First-principles data

DFT-HSE06 gives Al2Ba2CoF14Mn (C2/c) a calculated band gap of 5.22 eV.
r2SCAN+U gives Br2Cl6Cs3U (C2/m) a calculated band gap of 1.10 eV.
DFT-r2SCAN gives AuSeY2 (Cmcm) a calculated band gap of 0.00 eV.
r2SCAN+rVV10 gives EuI3 (Cmcm) a calculated band gap of 0.00 eV.
DFT-HSE06 gives CaHfO3 (R-3) a calculated band gap of 6.67 eV.
DFT-HSE06 predicts that KTe4Tl2U (P2/m) has a calculated band gap of 0.00 eV.
DFT-HSE06 predicts that BS (R3m) has a calculated band gap of 2.94 eV. In experiments on BS (rhombohedral (r-BS), R-3m), the optical gap is 3.1 eV (powder, absorption onset at 400 nm, p-type, UV-vis absorption).
DFT-HSE06 predicts that Eu3AuO6 (P-1) has a calculated band gap of 3.01 eV.
DFT-HSE06 gives Ga2Sn3Sr3 (Cmcm) a calculated band gap of 0.00 eV.
DFT-r2SCAN gives Pd8Sb (I4/mmm) a calculated band gap of 0.00 eV.
DFT-HSE06 gives Fe3Mg2Mo5O30Sr10 (P-1) a calculated band gap of 0.83 eV.
r2SCAN+rVV10 gives C11H15NO3 (P-1) a calculated band gap of 3.52 eV.
DFT-r2SCAN predicts that ZrTi5Sn3 (P63/mcm) has a calculated band gap of 0.00 eV.
r2SCAN+U gives F6K2MgMn (Fm-3m) a calculated band gap of 4.67 eV.
DFT-HSE06 predicts that As4Ca2HfZr (P2/m) has a calculated band gap of 0.00 eV.
r2SCAN+rVV10 predicts that Cs2S14Sn (P21/c) has a calculated band gap of 1.78 eV. In the lab, Cs2S14Sn (P21/c) shows a band gap of 2.44 eV.
DFT-HSE06 predicts that B10CaLa2O19 (C2) has a calculated band gap of 7.58 eV. In experiments on B10CaLa2O19 (C2), the band gap is 8.3 eV.
DFT-HSE06 predicts that K6P4Tc (P63mc) has a calculated band gap of 0.00 eV.
DFT-HSE06 gives C4H4N2 (P21/c) a calculated band gap of 4.01 eV.
DFT-r2SCAN predicts that RbLiSiH6 (P312) has a calculated band gap of 2.54 eV.
DFT-HSE06 predicts that CuLa4O10PtRa2 (Cmmm) has a calculated band gap of 3.27 eV.
GW (G0W0 from r2SCAN) gives O4SnZr (I-4m2) a calculated band gap of 5.41 eV.
DFT-HSE06 gives NaAg2NiCl6 (P1) a calculated band gap of 0.63 eV.
DFT-HSE06 predicts that Cs3YF6 (I4/mmm) has a calculated band gap of 7.31 eV.